DFT results

Q: What does HSE give for an O vacancy with added H near the interface of amorphous ZrO2 on amorphous Al2O3 (0.6 Å into the amorphous ZrO2 from interface 1) (remark: one site in one model; a metastable level; the passivant doesn't stay bonded at the defect; a nearby site is lower; a lower state of another sort isn't counted; includes a wider rearrangement of the stack; its depth differs with its charge; this method missed its lab check)?
A: The thermodynamic transition level ε(+3/+2) relative to the valence band maximum of amorphous ZrO$_{2}$ is 4.02 eV and the thermodynamic transition level ε(+2/+1) relative to the valence band maximum of amorphous ZrO$_{2}$ is 1.95 eV.

Q: What does HSE give for V_O defect in the interface region of a-ZrO$_{2}$ on a-SiO$_{2}$ (mixed Si/Zr coordination (1 Si, 2 Zr), 0.3 Å inside a-SiO$_{2}$ from interface 2) (remark: one site in one model; one charge is only metastable; includes a wider rearrangement of the stack; this method missed its lab check)?
A: The thermodynamic transition level ε(+2/+1) relative to the valence band maximum of amorphous ZrO$_{2}$ is 5.28 eV, the conduction band minimum of amorphous ZrO$_{2}$ minus the (+2/+1) charge transition level is -0.21 eV, the thermodynamic transition level ε(+2/+1) relative to the valence band maximum of amorphous SiO$_{2}$ is 5.74 eV and the conduction band minimum of amorphous SiO$_{2}$ minus the (+2/+1) charge transition level is 1.73 eV.